DFT results

Compound & Space group & Case & Theory & Spin polarisation near the Fermi level [%] & Largest spin moment on one atom [μB] \\
\hline
Al$_{5}$CoCu$_{2}$Ni$_{2}$ & P4mm & (110) surface, 6.1 Å thick & DFT-HSE06 & 16.36 & 1.661 \\